DFT results

- Ge on (001)-oriented Si0.25Ge0.75 with Al occupying Ge or Si lattice sites at the interface, 1.59×10¹⁴ atoms/cm²: DFT-r2SCAN (remark: the alloy is an ordered stand-in) energy difference ΔE for Ge-site substitution in the first Ge atomic layer, measured from the main interface site 0.01 eV, E(Ge site, 2nd atomic layer of Ge) − E(main interface site) 0.00 eV, energy with respect to the main interfacial site when replacing Ge in the germanium interior -0.03 eV
- Si0.75Ge0.25/Si(110) heterostructure with an interfacial Ge or Si atom replaced by Mg, 1.19×10¹⁴ atoms/cm²: DFT-r2SCAN (remark: another sort of site lies lower; the alloy is an ordered stand-in) energy for Si-site substitution in the Si0.75Ge0.25 interior with respect to the main interfacial site -0.04 eV